| crystal | space group | functional | result |
|---|---|---|---|
| Cu2P2Cl | P21/c | r²SCAN+rVV10 | formation energy -0.36 eV/atom |
| CrB-type LaGa | - | r²SCAN+rVV10 | calculated band gap 0.00 eV |
| (110) PdTl2 surface | Fm-3m | r²SCAN+rVV10 | surface energy 0.77 J/m2 |
| Rb2PdS2 | Immm | HSE06 | calculated band gap 2.28 eV |